Crystal  Symmetry  Theory  Result
PdBiSb  Pmn21  HSE06  computed band gap including spin-orbit coupling 0.00 eV
Ba₂RhPtSn₄  #38  r2SCAN  per-atom electron population of the occupied Ba(5p) states 6.0; barycentre of the filled part of the Ba 5p band referenced to the Fermi energy -13.97 eV; per-atom electron population of the occupied Rh(4d) states 8.6; barycentre of the filled part of the Rh 4d band referenced to the Fermi energy -2.23 eV; per-atom electron population of the occupied Pt(5d) states 9.1; barycentre of the filled part of the Pt 5d band referenced to the Fermi energy -3.45 eV
La8Ag2Sn  C2/m  r2SCAN  reflectance at 450 nm 58 %; reflectance at 550 nm 64 %; reflectance at 633 nm 65 %; reflectance at 650 nm 65 %
Cu₂AlCl₆  #2  r2SCAN+U+rVV10  computed Eg (direct) 0.61 eV
YMnO₄  #141  r2SCAN+U  n-type DOS effective mass 5.2 m_e; effective conduction band density of states (300 K) 2.9e+20 cm^-3; spacing of the two lowest conduction bands in the spin channel of the CBM 0.55 eV; hole mass 4.8 m_e; mh* (DOS) 4.2 m_e; valence band effective density of states Nv at 300 K 2.2e+20 cm^-3
Ba2MgAg6In  C2/m  r2SCAN  CIELAB lightness 87; a* value -2; colour coordinate b* 6; CIELAB chroma C* 6
YAg₂O₄  #15  HSE06  computed band gap 1.62 eV
Cs₄Pu₃Si₄O₁₇  #12  r2SCAN  spontaneous magnetization 0.24 T